## hexagonal Co4Ni3 (space group P63/m)
DFT-r2SCAN results
bulk modulus B: 224 GPa

## corundum (Al2O3)
r²SCAN+rVV10 results
magnetic moment per atom: 0.00 μ_B/atom

## HfTeSe4 (space group P2/m)
optB86b-vdW results
formation energy from the elements: -0.66 eV atom⁻¹

## FeTiTe (space group F-43m), Co on Fe's site
the study of a defect (r²SCAN, against HSE06's band edges) results
mid-gap defect formation energy in the most favourable chemical-potential limit: 0.04 eV

## orthorhombic Ti6GaC4 (space group Pmmn)
DFT-r2SCAN results
bulk modulus B: 178 GPa

## trigonal GeSi7O16 (space group P3121)
DFT-r2SCAN results
remark: with most of the surface rearranged
elongation ratio of the Wulff shape: 1
particle flatness (Wulff model): 1.11
surface area fraction of the dominant form on the equilibrium crystal shape: 99 %
mean surface energy of the equilibrium morphology: 1.315 J m⁻²
formation energy of a 5 nm nanoparticle: -2.703 eV atom⁻¹
equilibrium crystal shape (ECS) sphericity Ψ: 0.81

## GeTaTe6 (space group C2/m)
r²SCAN+rVV10 results
V/N: 29.2 Å^3/atom

## NaGaGeS4 (space group P21/c)
r²SCAN+rVV10 results
bulk modulus B: 15 GPa

## wurtzite-stannite Cu2CdSiSe4
DFT-PBEsol results
mean surface energy of the equilibrium morphology: 0.29 J m⁻²
surface area fraction of the dominant form on the equilibrium crystal shape: 44 %
particle flatness (Wulff model): 1.52
formation energy of a 5 nm nanoparticle: -0.305 eV atom⁻¹

## monoclinic Bi2Te2O7 (space group C2/m)
DFT-r2SCAN results
bulk modulus B: 34 GPa

## rhombohedral Hf3Zr5N8(11-26) surface (space group R-3m)
DFT (LDA) results
surface energy γ: 2.61 J m⁻²

## monoclinic P4O3S6 (space group P21/m)
DD-r²SCANH results
calculated band gap: 5.19 eV

## rhombohedral Ba3W2O9 (space group R-3c)
r²SCAN+rVV10 results
bulk modulus B: 85 GPa

## BiInSe3 (space group R3m)
rev-vdW-DF2 results
density ρ: 6.83 g/cm^3
decomposition energy (negative if stable): 0 meV atom⁻¹

## RhAg24Sn7 (space group Imm2)
DFT-r2SCAN results
bulk modulus B: 93 GPa

## L12 Ni3Ge, H interstitial
DFT-r2SCAN results
E_bind (single H interstitial): 0.23 eV
V(host + one H atom) − V(host): 2.1 Å^3
net spin moment change of the simulation cell after inserting one hydrogen atom: -1.08 μB

## tetragonal Nb4FeP(101) surface (space group P4/mcc)
DFT-r2SCAN results
work function Φ: 4.01 eV

## monoclinic Sr2ZnAsN (space group P21/m)
the study of doping limits (r²SCAN, against HSE06's band edges) results
n-type dopability limit below the conduction-band minimum (CBM): -0.089 eV
E_pin(p-type) − E_VBM: -0.10 eV

## monoclinic Ge3Se4(40-1) surface (space group C2/m)
r²SCAN+rVV10 results
surface energy γ: 0.31 J m⁻²

## double perovskite Ca3ReO6
DFT-r2SCAN results
formation energy from the elements: -2.75 eV atom⁻¹

## tetragonal CrMn6SnN2 (space group P4/mmm)
DFT-r2SCAN results
formation energy from the elements: -0.31 eV atom⁻¹

## orthorhombic BaCaSn2(010) surface (space group Cmcm)
DFT-r2SCAN results
work function Φ: 2.15 eV

## monoclinic Mg2Al7(11-3) surface (space group C2/m)
DFT-r2SCAN results
surface energy γ: 0.81 J m⁻²

## tetragonal MgCd2ZnTe4 (space group I-4)
the study of doping limits (r²SCAN+rVV10, against HSE06's band edges) results
n-type dopability limit below the conduction-band minimum (CBM): 0.11 eV
E_pin(p-type) − E_VBM: -0.04 eV